{"formula": "ScCr2AlO6", "sg": "R3", "xc": "PBEsol+DMFT", "largest lasting moment of a d shell in the paramagnet [μB]": 2.915, "largest instantaneous moment of a d shell [μB]": 3.060}
{"formula": "Ga3AlN3P", "sg": "R3m", "case": "Cm ordered phase, 50% dissimilar pairs", "xc": "HSE12", "calculated band gap [eV]": 1.21}